Computed values

Calculations on a neutral Ge vacancy (site 6 of 13) in Sn3Ge13 (Cm) (48-atom cell) with r2SCAN meta-GGA yield a mean density of states in a window of roughly ±0.4 eV centred on E_F of 0.147 states/eV per atom.
With r2SCAN meta-GGA, we obtain for Zr on the Ti site (Zr_Ti) in Ti₂W₅ (#69) (with 12.5% zirconium) a mean density of states in a window of roughly ±0.4 eV centred on E_F of 0.790 states/eV per atom.
Calculations on a neutral Ag interstitial in Ag9ZnIn2 (P4/mmm) (24-atom cell) with r2SCAN meta-GGA yield a mean density of states in a window of roughly ±0.4 eV centred on E_F of 0.268 states/eV per atom.
With HISS, we obtain for Ta₃GeN (#63) a mean density of states in a window of roughly ±0.4 eV centred on E_F of 0.307 states/eV per atom.
With DFT (PBEsol), we obtain for Pd on the Ni site (Pd_Ni) (site 2 of 4) in RhCo₅Ni₄ (#1) (on 1 of 12 sublattice sites) a mean density of states in a window of roughly ±0.4 eV centred on E_F of 1.215 states/eV per atom, a spin polarisation near the Fermi level of -51.32 %, a net magnetic moment of the simulation cell (spin only) of 34.76 Bohr magnetons and a maximum site-projected spin moment of 1.765 Bohr magnetons.
With DFT (PBEsol), we obtain for WCo2Ni (P4/mmm) (remark: doubtful: the average over energy may be far from the value at the Fermi level itself, and can even change the other way) a mean density of states in a window of roughly ±0.4 eV centred on E_F of 0.832 states/eV per atom.
With HSE06 hybrid DFT, we obtain for Sc₆FeRu₈Sn₃ (#162) (far configuration) a mean density of states in a window of roughly ±0.4 eV centred on E_F of 0.380 states/eV per atom, a spin polarisation near the Fermi level of -3.27 %, a net magnetic moment of the simulation cell (spin only) of 5.327 Bohr magnetons and a maximum site-projected spin moment of 3.164 Bohr magnetons.
Calculations on Ti₄PdS₈ (#12) with GFN1-xTB (tight binding) (remark: doubtful: it relaxed to a cell whose proportions differ from the given one's by over 8%) yield a mean density of states in a window of roughly ±0.4 eV centred on E_F of 1.884 states/eV per atom.
Calculations on Cu on the Ni site (Cu_Ni) in BaNiGa₂ (#63) (on 1 of 8 sublattice sites) with r2SCAN meta-GGA yield a mean density of states in a window of roughly ±0.4 eV centred on E_F of 0.526 states/eV per atom.
With HSE06 hybrid DFT, we obtain for Pd2CuSn (P4/mmm) a mean density of states in a window of roughly ±0.4 eV centred on E_F of 0.309 states/eV per atom.
Calculations on S substituting for Cl (site 2 of 2) in Na2AgPbCl6 (R3) (1 in 24) with HSEsol yield a mean density of states in a window of roughly ±0.4 eV centred on E_F of 0.195 states/eV per atom.
Calculations on Zn on the Si site (Zn_Si) (site 1 of 2) in CaLaAgSi₃ (#69) (on 1 of 12 sublattice sites) with BEEF-vdW yield a mean density of states in a window of roughly ±0.4 eV centred on E_F of 0.378 states/eV per atom.
With DFT (PBEsol), we obtain for Lu substituting for Rh in Ti2Rh (I4/mmm) (1 in 9) a mean density of states in a window of roughly ±0.4 eV centred on E_F of 0.899 states/eV per atom.
Calculations on Ga substituting for Al (next to 4 Al, 2 Nb, 4 Ni and 4 Ru) in NbRu2NiAl2 (Amm2) (25% Ga) with DFT (PBEsol) yield a mean density of states in a window of roughly ±0.4 eV centred on E_F of 0.557 states/eV per atom.
With HSE06 hybrid DFT, we obtain for P substituting for Se (4-fold site) in LaMo6Se8 (R-3) (1 in 16) a mean density of states in a window of roughly ±0.4 eV centred on E_F of 0.247 states/eV per atom.
With r2SCAN+D3(BJ), we obtain for a neutral Zr vacancy defect (v_Zr) (site 1 of 2) in HfZr₂TaSe₈ (#10) (24-atom supercell) a mean density of states in a window of roughly ±0.4 eV centred on E_F of 0.528 states/eV per atom.